Computed values

SCAN predicts that a MgBe₂P₂(112̄0) slab (space group P3̄m1, #164) (d_slab = 12.7 Å) (remark: doubtful: it includes the strain energy of another functional's geometry) has a γ_surf of 0.96 J m⁻².
PET-OMat-S (machine-learned potential) predicts that a CsRh₂As₂(101) slab (space group I4/mmm, #139) (d_slab = 7.7 Å) has a γ_surf of 0.65 J m⁻².
TPSS predicts that an alpha-Zr₂N₂S(112̄0) slab (d_slab = 7.2 Å) (remark: doubtful: it includes the strain energy of another functional's geometry) has a γ_surf of 1.60 J m⁻².
PBEsol gives a TiNb₃C₂As₂(112̄0) slab (space group P3m1, #156) (d_slab = 8.2 Å) a γ_surf of 2.59 J m⁻².
HISS+SOC gives an YbPb₃(111) slab (space group Pm3̄m, #221) (d_slab = 8.3 Å) (remark: doubtful: it includes the strain energy of another functional's geometry) a γ_surf of 0.44 J m⁻².
PET-MAD-S 1.6 (machine-learned potential) gives an ordered In₀.₅Ga₁.₅NSb(112̄0) slab (space group R3m, #160) (d_slab = 9.5 Å) a γ_surf of -0.02 J m⁻².
SevenNet-l3i5 (machine-learned potential) gives an ordered Ba₀.₅Ca₀.₅PtGa(112̄0) slab (space group P3̄m1, #164) (d_slab = 8.8 Å) a γ_surf of 0.59 J m⁻².
SevenNet-l3i5 (machine-learned potential) predicts that a CsGaCl₃(010) slab (space group P1̄, #2) (d_slab = 19.9 Å) has a γ_surf of 0.07 J m⁻².
r2SCAN predicts that a MoRh₂(001) slab (space group Pnma, #62) (d_slab = 4.1 Å) has a γ_surf of 2.84 J m⁻².
PBEsol predicts that a Sr₂Ni₃(101̄0) slab (space group P3̄m1, #164) (d_slab = 10.5 Å) (remark: doubtful: the cells may be in different spin or electronic states, so their differences needn't come from the stated change) has a γ_surf of 1.22 J m⁻².
HSE06 predicts that a MgCu₂Zn₄(0001) slab (space group R3̄m, #166) (d_slab = 12.4 Å) (remark: doubtful: it includes the strain energy of another functional's geometry) has a γ_surf of 1.10 J m⁻².
HSEsol+SOC predicts that a Mg₂YAg(110) slab (space group F4̄3m, #216) (d_slab = 5.0 Å) (remark: doubtful: it includes the strain energy of another functional's geometry) has a γ_surf of 0.97 J m⁻².
BLYP gives an YTaN₂(101̄0) slab (space group R3̄m, #166) (d_slab = 5.6 Å) (remark: doubtful: it includes the strain energy of another functional's geometry) a γ_surf of 1.72 J m⁻².
PBEsol predicts that an ordered Rb₀.₅Na₀.₅PbAs(112̄0) slab (space group P3m1, #156) (d_slab = 4.3 Å) has a γ_surf of 0.33 J m⁻².
r2SCAN gives an ordered Sc₀.₂₅In₀.₅Ga₀.₂₅N(010) slab (space group C2/m, #12) (d_slab = 8.0 Å) a γ_surf of 2.12 J m⁻².
TM gives a V₄WRu(100) slab (space group Cmmm, #65) (d_slab = 4.2 Å) (remark: doubtful: it includes the strain energy of another functional's geometry) a γ_surf of 3.39 J m⁻².